Computed values

[HISS] an O vacancy with 2 Y in place of 2 Hf beside it near the interface of monoclinic HfO2(001) on amorphous SiO2, 0.7 Å into the monoclinic HfO2 from interface 1 (remark: one site in one model; one charge is only metastable; the same calculation in HSE06 missed its lab check): -1/-2 transition energy with respect to the valence-band top of monoclinic HfO2 = 6.78 eV
[RPBE//rev-vdW-DF2] *CCCHCHO → *CCCHCO + *H over Ir(100) (remark: not checked against measurements): reaction energy for separately adsorbed reactants and products = -0.39 eV
[r2SCAN ΔSCF on HSE06 geometries] Al2O3/Ge(001), added N atom (bonded to 3 Ge at 1.91 to 1.92 Å; 1.2 Å into the Ge from the interface) at a Ge dangling bond (backed by three Ge) with N in place of the Ge (charge -1; spin moment 1 μB; 1.2 Å into the Ge from the interface) in a stack (remark: atoms' shifts narrowly missed their lab check; one small model of the interface; the mean of any spin-split line): Ge-VBM-referenced N 1s binding energy E_b with single-line calibration to experiment = 396.67 eV
[HSE06 on r2SCAN geometries] non-crystalline Ga-Zn oxide of metal composition Ga:Zn = 2:1, Zn atom (with a share of the trapped electrons; neighbours O at 1.99, 2.03 and 2.10 Å; nearest metal Ga at 2.46 Å; 1.85 Å from the defect) at an O vacancy with one H 2.2 Å away (charge -1; as H on metal; the missing O was bonded to 2 Ga and 1 Zn; the metals nearest to the vacant site are Ga at 1.2 Å, Zn at 1.9 Å, Ga at 2.4 Å, Ga at 2.7 Å and Zn at 3.1 Å) (remark: such values missed their lab check; a learned potential made the glass; metals trap two of the electrons): ⁶⁷Zn NQCC (C_Q) = 20.0 MHz, quadrupolar asymmetry = 0.22
[DFT (r2SCAN)] amorphous In-Ga-Zn oxide (In:Ga:Zn = 1:3:6), O atom (bonded to 1 In and 2 Ga; 3.62 Å from the defect) at an O vacancy (charge +2; the missing O was bonded to 1 Ga and 3 Zn; nearest metals Zn at 2.0 Å, Zn at 2.5 Å, Zn at 2.8 Å, Zn at 2.8 Å and Ga at 3.0 Å) (remark: not checked against measurements; a learned potential made the glass; includes a lasting rearrangement of the glass; without the cell's charged background, about 0.2 eV higher per unit of positive charge; with the core hole its sign may differ): initial-state O 1s core-level binding energy shift relative to the O average in the defect-free film = -0.06 eV, ΔE_B(O 1s, initial state) with respect to the same site in the defect-free cell = 0.05 eV
[rev-vdW-DF2] Sb_5 cluster on the bare buckled-dimer Ge(100) surface in its p(2×2) cell, lowest-energy isomer identified, without surface reaction (remark: the same calculation in r2SCAN+rVV10 missed its lab check; may include a change of the surface itself): average energy per atom needed to remove all atoms of the cluster from the surface to vacuum as free atoms = 3.11 eV, reaction energy for dissociation into adsorbed fragments of 3 and 2 atoms = 0.11 eV
[RPBE//r2SCAN+rVV10] clean germanium (001) surface with a 2×1 reconstruction, reaction NH3(g) → NH2* + H* (dissociative adsorption; NH2 goes to the Ge atom and H to the Sn atom) at neighbouring atoms of two dimers in one row (bare Ge and bare Sn), A = 2.56 nm² per surface cell (remark: r2SCAN+rVV10 missed its lab check on barriers): E_a (relative to the adsorbed state) = 1.55 eV, E_TS relative to separated reactants = 0.92 eV, backward reaction barrier = 0.67 eV
[LAK on r2SCAN geometries] amorphous Ga-Zn oxide (Ga:Zn = 5:1), O atom (bonded to 3 Ga at 1.89 to 1.91 Å), defect-free, quenched sample 4 (remark: such values missed their lab check; a learned potential made the glass): C_Q(¹⁷O) = 5.73 MHz